Calculated properties

r²SCAN gives tetragonal AlIn2NSb2 in I-4m2 a DOS within ~0.2 eV of E_F of 0.182 states/eV per atom.

HSE03 gives hexagonal Mg5Pd in P-62m a DOS within ~0.2 eV of E_F of 0.336 states/eV per atom.

r2SCAN-L gives orthorhombic Hf3N4Ti in Pmmm a DOS within ~0.2 eV of E_F of 0.359 states/eV per atom.

PBEsol predicts that rhombohedral CGe2Sn in R3m has a DOS within ~0.2 eV of E_F of 0.079 states/eV per atom, an isotropic shear modulus μ (Hill approximation) of 56.25 GPa, a modulus of elasticity (Hill average) of 139.3 GPa, a C11 of 172.4 GPa, a C12 of 51.49 GPa and a C13 of 37.09 GPa.

SCAN predicts that hexagonal Al5NiSc3 in P-62m has a DOS within ~0.2 eV of E_F of 0.325 states/eV per atom.

r2SCAN+rVV10 gives tetragonal Hf2N3Zr2 in I4/mmm (on the lattice of Hf2Nb2N3) a DOS within ~0.2 eV of E_F of 0.453 states/eV per atom.

TM predicts that monoclinic AuInPd4 in C2/m has a DOS within ~0.2 eV of E_F of 0.461 states/eV per atom.

r²SCAN gives tetragonal CaSbY in P4/nmm a DOS within ~0.2 eV of E_F of 0.695 states/eV per atom, a ħω_p (directional average) of 1.549 eV, an unscreened plasma energy in the basal plane of 1.581 eV, a product of resistivity and electron mean free path, averaged over directions of 53.36 10⁻¹⁶ Ω m² and a resistivity–mean free path product in the basal plane of 47.51 10⁻¹⁶ Ω m².

r²SCAN gives orthorhombic AgRe3 in Cmmm a DOS within ~0.2 eV of E_F of 0.706 states/eV per atom and a ⟨v_F⟩ of 5.825 10⁵ m/s.

SCAN gives rhombohedral Au3GeSr2 in R-3m (+0.75% biaxial strain in the (0001) plane) a DOS within ~0.2 eV of E_F of 0.372 states/eV per atom.

mBEEF gives orthorhombic O4RuV in Cmmm (on the lattice of TaRuO4) a DOS within ~0.2 eV of E_F of 0.584 states/eV per atom, a spin polarisation near the Fermi level of -49.39 % and a highest spin moment of any atom of 1.461 μB.

HISS gives Ti3WNi2 in P4/mmm a DOS within ~0.2 eV of E_F of 0.702 states/eV per atom.

r2SCAN+rVV10 gives monoclinic C2NbVW2 in Pm (on the lattice of TaNbW2C2) a DOS within ~0.2 eV of E_F of 0.450 states/eV per atom.

SOGGA gives trigonal BaSi2 in P-3m1 (-1.5% biaxial strain in the (10-10) plane) a DOS within ~0.2 eV of E_F of 0.401 states/eV per atom, a ⟨v_F⟩ of 5.838 10⁵ m/s, an E_strained − E_unstrained of 4.318 meV atom⁻¹ and a mean in-plane stress σ_∥ (positive = tensile) of -1.842 GPa.

vdW-DF3-opt1 predicts that orthorhombic Ge6TaZr2 in C222 has a DOS within ~0.2 eV of E_F of 0.312 states/eV per atom.

LDA gives orthorhombic C2HfTi in Pmmn a DOS within ~0.2 eV of E_F of 0.151 states/eV per atom.